{"compound": "Mo2Li5NaTe3Se4", "space_group": "#149", "method": "r2SCAN+rVV10", "total magnetic moment per atom [μB per atom]": 0.00}